Computed values

LDA run on Zn7SeTe6 (R3m) finished: conduction-band effective mass = 0.11 m₀